Simulation summary

compound	space group	case	method	a-axis length [Å]	unit-cell edge length b [Å]	c [Å]	ρ_calc [g/cm^3]	mean nearest-neighbor separation [Å]	distance from arsenic to the closest atom in its first coordination shell [Å]
AlBAs2	Cm	ε_biax = +1.5% in the (001) plane	DFT (PBEsol)	14.87	3.494	10.73	4.065	2.149	1.959